Simulation summary

We ran a mean-field microkinetic model on rev-vdW-DF2 (worse than guessing on published processes) on thermal ALD of MoSi2 on Mo/Si-terminated tetragonal MoSi2(110) from MoBr4, then Si2H6 (doses: 10 Pa for 2 s then 100 Pa for 10 s, with 5 s purges) (remark: this model missed its lab check; growth from the precursor alone may be false; a dose's limit may be the assumed depth at some temperatures; near this end, the outcome rests on a by-product's vapour pressure, which is very unsure) and found that its lowest temperature of the ALD window (scanned from 50 to 400 °C) is 350 °C and its highest temperature of the ALD window (scanned from 50 to 400 °C) is 400 °C. We ran binary-encounter-Bethe (BEB) theory on G0W0 levels//ωB97X-D3(BJ) on gaseous FeCpEt(CO)2 (name: dicarbonyl(cyclopentadienyl)(ethyl)iron) (remark: not checked against measurements) and found that its electron-impact ionization rate coefficient (Maxwellian electrons, kT = 2 eV) is 8.9e-16 m³/s, its electron-impact ionization rate coefficient (Maxwellian electrons, kT = 3 eV) is 6e-15 m³/s, its electron-impact ionization rate coefficient (Maxwellian electrons, kT = 5 eV) is 3.6e-14 m³/s and its electron-impact ionization rate coefficient (Maxwellian electrons, kT = 10 eV) is 1.8e-13 m³/s. When a chromium-on-hafnium substitution in hafnium zirconate [Pc, #7] (net spin moment: 3 μB for charge -1, 4 μB for charge -2) is calculated with HSE06 hybrid DFT (remark: such energies were too low in their lab check), the vertical photoionization energy (electron release from charge -2) is 2.86 eV. We ran harmonic transition-state theory on optB88-vdW//rev-vdW-DF2 on the reaction Al(CH3CH(CH2)CH3)2(dmap)* → Al(CH3CH(CH2)CH3)2* + dmap* on Al-terminated NiAl(100) (dmap: 1-dimethylamino-2-propoxide) (remark: the same calculation in rev-vdW-DF2 missed its lab check on barriers) and found that its log10 of the forward rate constant in s⁻¹ (200 °C) is 6.1, its log10 of the forward rate constant in s⁻¹ (300 °C) is 7.5, its log10 of the forward rate constant in s⁻¹ (400 °C) is 8.5, its log10 of the backward rate constant in s⁻¹ (300 °C, per site at unit coverages) is 6.9 and its log10 of the reaction probability per collision from the gas (300 °C) is 0.0. When gaseous Mo(EtCp)(NO) (name: (ethylcyclopentadienyl)(nitrosyl)molybdenum) is calculated with G0W0@ωB97X-D3(BJ)//ωB97X-D3(BJ) (remark: not checked against measurements; a ground state's spin is unsure), the binding energy of occupied level 7 (counted from the highest, with levels of like energy grouped) is 9.5 eV, the binding energy of occupied level 8 (counted from the highest, with levels of like energy grouped) is 10.0 eV, the binding energy of occupied level 9 (counted from the highest, with levels of like energy grouped) is 12.4 eV, the binding energy of occupied level 10 (counted from the highest, with levels of like energy grouped) is 12.6 eV, the binding energy of occupied level 11 (counted from the highest, with levels of like energy grouped) is 13.5 eV and the binding energy of occupied level 12 (counted from the highest, with levels of like energy grouped) is 13.8 eV. We ran ωB97X-D3(BJ) on the gas-phase oxidative addition Rh(CH2CHCH2)(CO)2 + PH3 → RhH(CH2CHCH2)(PH2)(CO)2 and found that its transition-state entropy at 298 K and 1 bar (relative to the separated reactants, singlet path) is -150.4 J/(mol K) and its zero-point contribution to the transition-state enthalpy (relative to the separated reactants, singlet path) is 4.4 kJ/mol. We ran harmonic transition-state theory on rev-vdW-DF2 on SiH2(CH3)2(a) → SiH(CH3)2(a) + H(a) on the Ni(111) facet (remark: this method missed its lab check on barriers; it probably has a faster way to split; no saddle was found on the path) and found that its log10 of the forward rate constant in s⁻¹ (200 °C) is 13.0, its log10 of the forward rate constant in s⁻¹ (300 °C) is 13.1, its log10 of the forward rate constant in s⁻¹ (400 °C) is 13.1, its log10 of the backward rate constant in s⁻¹ (300 °C, per site at unit coverages) is -1.5 and its log10 of the reaction probability per collision from the gas (300 °C) is -0.1. When a bilayer of MoSSe (S-Mo-Se from the bottom) on MoSSe (Se-Mo-S from the bottom) sliding from AbA BcB to AbA CaC stacking (at +2% biaxial strain, sites lettered from the bottom, anions in capitals) is calculated with r²SCAN+rVV10 (remark: not checked against measurements), the lattice constant (fixed at the lone layer's with this strain) is 3.300 Å, the magnitude of the electrostatic potential step across a lone MoSSe layer on this lattice is 0.723 V, the change in the electrostatic potential step (vacuum above minus below) is 140.0 mV, the switchable 2D polarization (half the magnitude of the change in the vertical dipole per area) is 0.620 pC/m, the interlayer binding energy is 21.21 meV/Å² and the sliding barrier is 17.08 meV per unit cell. When an As-vacancy–2F complex near the Al2O3/In0.5Ga0.5As(001) interface, In0.5Ga0.5As cation-terminated (2.0 Å below interface 1 on the In0.5Ga0.5As side, top Al2O3/cation-terminated In0.5Ga0.5As(001) interface) is calculated with HSE06 hybrid DFT (remark: one site in one model; includes a wider rearrangement of the stack; not checked against measurements), the passivation reaction energy (negative if exothermic) exchanging atoms with F2 molecules (Fermi level at mid-gap of In0.5Ga0.5As) is -7.47 eV and the passivation reaction energy (negative if exothermic) from 2 HF, releasing H2 (Fermi level at mid-gap of In0.5Ga0.5As) is -1.66 eV. When the reaction H2O(g) → OH* + H* (dissociative adsorption) at two atoms of one trimer (bare As and bare As) on GaAs (111)B (clean, 2x2 reconstruction) (surface cell area 1.66 nm²) is calculated with RPBE//r²SCAN+rVV10 (remark: not checked against measurements; other bonds change too), the reaction energy (from the separated reactants to the product) is 1.98 eV. We ran rev-vdW-DF2 on the reaction AlH(acac)* → Al(acac)* + H* on Al/Cu-terminated η2-CuAl(001) (axes b < c < a) (acac: acetylacetonate) (remark: this method missed its lab check) and found that its activation barrier from the adsorbed reactant is 1.12 eV. We ran r2SCAN meta-GGA on a silicon dangling bond with two O back-bonds and one Si back-bond near the SiO2/Si(111) interface (1.4 Å into the amorphous SiO2 from interface 1, total charge 0, reaction: Si• + HCl → Si-Cl + H) (remark: one path at one site in one model; the released atom ends up bonded, not free; not checked against measurements) and found that its energy of the final state relative to the neutral dangling bond alone and HCl in the gas is -1.00 eV. When NH3* → NH2* + H* on EtCp-precovered Mo(110) (2.3 EtCp/nm²) (1.75 nm² surface supercell) is calculated with optB88-vdW//rev-vdW-DF2 (remark: the same calculation in rev-vdW-DF2 missed its lab check on clean surfaces' barriers; any barrier to entering the layer is left out), the energy of the transition state relative to the gas-phase reactant is 0.08 eV. When the reaction TiCp(NH)Cl3* → Ti(HCl)CpNCl2* on N/Ti-terminated TiN(100) is calculated with rev-vdW-DF2 (remark: this method puts whole depositions too far uphill), the reaction energy (each species adsorbed separately) is 1.90 eV. When a Cl atom (bonded to 3 Pt of the surface; one of 2 alike) of reacted Cl2 (split into 2 × Cl (on Pt)) on pristine platinum (111) substrate (adsorbate coverage of 0.94 per nm²) is calculated with r²SCAN ΔSCF on r²SCAN+rVV10 geometries (remark: not checked against measurements; other products may be lower), the core-level Cl 2p3/2 binding-energy shift (relative to Cl bonded to Cl in gaseous Cl2, after adding the adsorbate-free surface's work function) is -3.76 eV, the initial-state part of the Cl 2p3/2 shift (relative to Cl bonded to Cl in gaseous Cl2, after adding the adsorbate-free surface's work function) is 0.50 eV and the final-state (screening) part of the Cl 2p3/2 shift (relative to Cl bonded to Cl in gaseous Cl2, after adding the adsorbate-free surface's work function) is -4.26 eV. When single C atom on free-standing graphene, divacancy with 4 rim C → N substitutions is calculated with r²SCAN+rVV10 (remark: barely checked against measurements), the binding energy (at its deepest site, against the free atom, positive if bound) is 5.34 eV and the energy relative to an adatom on the pristine sheet (at its deepest site) is -4.34 eV. We ran rev-vdW-DF2 on Mg substituting for Al at the coincidence interface of Al-terminated θ-CuAl2(001) with two sheets of graphene (one solute atom in 1.08 nm², cells matched 3:20 at the surfaces, in-plane twist 15°, graphene strains 3.5% and -0.4%) (remark: the same calculation in r2SCAN missed its lab check; an idealized interface, with no sites tried inside the graphene) and found that its Rice-Wang change in the work of separation per solute atom (negative if embrittling) (solute on the CuAl2 fracture surface) is 0.01 eV. We ran r²SCAN+rVV10 on an F atom (in F5W; bonded to W, and to Al of the surface; F-W 2.12 Å, F-surface Al 1.78 Å) of reacted WF6 (split into F5W (on Al and O) and F (on Al)) on clean surface of Al2O3 in the amorphous phase (adsorbate coverage of 0.90 per nm²) (remark: one small patch, and a learned potential made the glass; other products may be lower) and found that its height above the adsorbate-free surface's top heavy atom is 1.4 Å. We ran r²SCAN+rVV10 on silicon-doped Hf0.75Zr0.25O2 in the polar Pca2_1 phase, Si on 3.12% of cation sites (no applied stress, one SQS realization with cell contents Hf23Zr8SiO64) and found that its mean Bader charge of Si is 3.29 e, its mean Bader charge of Hf is 2.73 e, its mean Bader charge of Zr is 2.69 e and its mean Bader charge of O is -1.37 e. We ran CCSD(T)//ωB97X-D3(BJ) on the gas-phase reaction GeCl3F + HF → GeCl2F2 + HCl (remark: the same calculation in ωB97M-V missed its lab check on activation energies; its basis overbinds saddles with such heavy atoms, so the barrier is probably too low) and found that its activation enthalpy at 298 K (from separated reactants, singlet path) is 109.7 kJ/mol. When boron-doped GaSb (F-43m) with a dopant concentration of 5.5×10²⁰ atoms/cm³ (3.12% of the gallium replaced) (periodically arranged neutral impurities, cell dimensions from r2SCAN+rVV10 for the undoped crystal, no spin-orbit interaction) is calculated with LAK on r²SCAN geometries (remark: not checked against measurements), the shift on doping of the lowest level into which the conduction band edge splits is -0.179 eV, the spectral weight of the lowest level into which the conduction band edge splits is 65 %, the shift on doping of the second-lowest level into which the conduction band edge splits is 0.100 eV and the spectral weight of the second-lowest level into which the conduction band edge splits is 32 %. When the C-F pair, with C interstitial and F substituting off-center for Rh, in elemental rhodium [Fm-3m, #225] (108 atoms in the defect-free supercell) is calculated with r2SCAN meta-GGA (remark: not checked against measurements; may include binding to the vacancy beside F; only an order of magnitude, with no vibrational entropy), the log10 of the equilibrium pairing constant (the pairs' concentration over the product of the lone atoms', all per host atom, in dilute solution at 100 °C) is 6.4 and the log10 of the equilibrium pairing constant (the pairs' concentration over the product of the lone atoms', all per host atom, in dilute solution at 400 °C) is 3.8. When Fe on Ga's site next to interstitial Be in wurtzite GaN [P63mc] (charge +2, Cs symmetry, local vibrational mode: the highest of 5) is calculated with HSE06 at r²SCAN's lattice, the harmonic wavenumber is 860 cm-1. We ran DFT (PBEsol) on the band of the skeletal bend at W bonded to five F and two O (mixed with the skeletal bend at Hf bonded to F and six O; one mode per cell) at the reacting site after the step O-H* + WF6 → O-WF5* + HF on hydroxyl-terminated monoclinic HfO2(-111) with 2.3 terminal and 2.3 bridged OH per nm² (1.3 nm² supercell) (remark: not checked against measurements; other bonds also changed, which the equation doesn't show; the product may have lower forms; less sure, as it couples to atoms that were held) and found that its infrared intensity (per cell, field normal to the surface) is 15 km/mol. We ran rev-vdW-DF2 on the band of the Hf-O stretch of O bonded to Hf and Zn (mixed with the motion of the slab's own bonds; one mode per cell) at the reacting site after the step Hf-O-H* + ZnEt2 → Hf-O-ZnEt* + C2H6 (earlier: HfCl4 binds at O-H and loses Cl as HCl, then H2O replaces the grafted group's Cl with OH, releasing HCl (three times)) on α-cristobalite SiO2(101) with 4.9 single silanols per nm² (1.6 nm² cell) (remark: not checked against measurements; the product may have lower forms; less sure, as it couples to atoms that were held) and found that its infrared intensity (per cell, field normal to the surface) is 10 km/mol. When an aluminum-on-gallium substitution next to an iron-on-gallium substitution in β-gallium sesquioxide [C2/m, #12] (charge +1, spin 2, on the Ga site with 6 O at a mean 2.00 Å and the Ga site with 6 O at a mean 2.00 Å, about C1 symmetry, nucleus: Fe with 6 O at 1.86 to 2.18 Å, part of the defect and with the most spin) is calculated with HSE06 hybrid DFT (remark: transition-metal guests' couplings missed their lab check; the ground state is unsure; the orbital term is left out, and may be large), the principal ⁵⁷Fe hyperfine value (smallest in size) is -9.69 MHz, the principal ⁵⁷Fe hyperfine value (middle in size) is -18.8 MHz, the principal ⁵⁷Fe hyperfine value (largest in size) is -21.1 MHz and the core-polarization part of the isotropic ⁵⁷Fe hyperfine coupling is -31.5 MHz. We ran PBEsol ΔSCF on r²SCAN+rVV10 geometries on an N atom (bonded to 2 C and Hf, and to W of the surface) of intact adsorbed HfCp(NMe2)3 on pristine tungsten (110) substrate (adsorbate coverage of 0.88 per nm²) (remark: not checked against measurements; partly dissociated, with a bond stretched by over 18%) and found that its core-level N 1s binding-energy shift (relative to N bonded to 2 C and Hf in gaseous HfCp(NMe2)3, a mean over 3 such atoms, after adding the adsorbate-free surface's work function) is 0.50 eV. We ran r2SCAN meta-GGA on a Ga atom (neighbours O at 1.84, 1.86 and 1.96 Å; H at 1.55 Å; nearest metal Ga at 3.12 Å; 1.55 Å from the defect) at an O vacancy holding one H (charge 0; as H on metal; the missing O was bonded to 2 Ga and 1 Zn; nearest metals Ga at 1.8 Å, Ga at 1.8 Å, Ga at 3.5 Å, Zn at 3.6 Å and Zn at 3.6 Å) in Ga-Zn-O in the amorphous phase (Ga:Zn at. ratio 1:1) (remark: not checked against measurements; a learned potential made the glass; this method's Ga and In couplings were 30 to 70% too small in two measured radicals; the isotropic part lacks core polarization; this form is never the stable one in HSE06) and found that its isotropic ⁶⁹Ga hyperfine coupling is 167 MHz, its principal ⁶⁹Ga hyperfine value (smallest in size) is 152 MHz, its principal ⁶⁹Ga hyperfine value (middle in size) is 153 MHz and its principal ⁶⁹Ga hyperfine value (largest in size) is 198 MHz. When the reaction Sc(OCH3)* + F* + CH3OH(g) → Sc(OCH3)2* + HF(g) at a top Sc atom (originally bonded to 6 F) on ScF3(100) at its sixfold site (1.62 nm² cell) is calculated with ωB97M-V//r²SCAN+rVV10 (remark: not checked against measurements), the reaction energy of the ligand's uptake is 0.51 eV. We ran rev-vdW-DF2 on Cl_ad on the Si-terminated NiSi2(111) slab already bearing 5.2 CH3 adsorbates per nm² (1.15 nm² surface supercell) and found that its net Bader charge on the adsorbate is -0.73 e, its work function change on adsorption is 0.19 eV and its highest harmonic wavenumber of the adsorbate is 270 cm-1. When indium diffusing interstitially in cubic scandium sesquioxide (path: the lowest for long-range travel, charge +3) is calculated with r2SCAN meta-GGA (remark: a rival form or path lies close; not checked against measurements), the migration volume (positive if pressure raises the barrier) is 7.5 Å³, the slope of the migration barrier with tensile biaxial strain in the (001) plane (minimum over orientations) is -120 meV/%, the slope of the migration barrier with tensile biaxial strain in the (001) plane (maximum over orientations) is -67 meV/%, the slope of the migration barrier with tensile strain under uniaxial stress along [110] (minimum over orientations) is -68 meV/% and the slope of the migration barrier with tensile strain under uniaxial stress along [110] (maximum over orientations) is -2 meV/%. We ran PBEsol on r²SCAN geometries on Sb on Co's site in CoSi2 [Fm-3m] (rich limits set by the pure elements or spontaneous vacancies, ignoring other compounds) (remark: not checked against measurements) and found that its solution energy (Co-rich, Sb from bulk Sb) is 4.04 eV and its solution energy (Si-rich, Sb from bulk Sb) is 2.30 eV.